{"compound": "rhombohedral ordered In0.6Al0.4P", "space_group": "#160", "method": "GFN1-xTB (tight binding)", "K0 [GPa]": 68}
{"compound": "B1 LiCl", "expt.": "bulk modulus 29.8 GPa", "method": "SevenNet-0 (machine-learned potential)", "K0 [GPa]": 42}
{"compound": "hexagonal ZrSiC2", "space_group": "#186", "method": "PET-OMat-S+D3(BJ) (machine-learned potential)", "K0 [GPa]": 159}
{"compound": "ZnO", "space_group": "F-43m", "expt.": "ZnO (P63mc): bulk modulus 141.4 GPa", "method": "PBEsol", "K0 [GPa]": 145}
{"compound": "cubic BaCaTi2O6", "space_group": "#225", "method": "r2SCAN", "K0 [GPa]": 187}
{"compound": "rhombohedral WTe2", "space_group": "#160", "method": "optB88-vdW", "K0 [GPa]": 37}
{"compound": "cubic ordered ZnTe0.25Se0.75", "space_group": "#215", "method": "r2SCAN", "K0 [GPa]": 61}
{"compound": "half-Heusler ScPtSb", "method": "PET-OMAD-S (machine-learned potential)", "K0 [GPa]": 110}
{"compound": "orthorhombic SnPb7", "space_group": "#25", "method": "MACE-MPA-0 (machine-learned potential)", "K0 [GPa]": 25}
{"compound": "hexagonal ordered Si0.5Ge0.5", "space_group": "#194", "method": "GFN1-xTB (tight binding)", "K0 [GPa]": 105}
{"compound": "trigonal CdBe3S2Se2", "space_group": "#156", "system": "at 8 GPa", "method": "MACE-MPA-0 (machine-learned potential)", "K0 [GPa]": 102}
{"compound": "cubic Rh3Ge", "space_group": "#221", "system": "on the lattice of Pd3Ge", "method": "PBE", "K0 [GPa]": 153}
{"compound": "tetragonal NaAgSe", "space_group": "#129", "method": "PBEsol", "K0 [GPa]": 40}
{"compound": "rock salt SnS", "space_group": "#225", "expt.": "SnS (gamma): bulk modulus 86 GPa", "method": "r2SCAN", "K0 [GPa]": 62}
{"compound": "TiNbNi2Si4", "space_group": "P2/m", "method": "MACE-MPA-0 (machine-learned potential)", "K0 [GPa]": 167}
{"compound": "tetragonal CuInSn2P4", "space_group": "#82", "method": "PBEsol", "K0 [GPa]": 74}